Simulation summary

compound, space group, system, experimental value, method, computed energy band gap [eV]
Mg2GeHgO4, No. 160, -, -, HSEsol, 0.0
CuPt2Mo2, No. 107, -, -, DFT-PBEsol, 0.0
SnSi3, P3m1, +1.6% biaxial strain in the (0001) plane, -, PW91, 0.0
SiGe, P3m1, +3.6% uniaxial strain along [11-20], "Si0.5Ge0.5 (alloy, amorphous): optical gap = 1.43 eV (film, hydrogenated a-Si,Ge:H, about 50 at.% Ge, magnetron sputtered, Tauc plot)", DFT (LDA), 0.0